DFT results

1. Nb₂Cd₃SbP₃ in R3m, rhombohedral: r²SCAN (remark: doubtful: the cell and its end members may not have kept one structure) energy relative to the composition-weighted average of Nb₂Cd₃P₄ and Nb₂Cd₃Sb₄ in their P4̄3m forms -15.12 meV atom⁻¹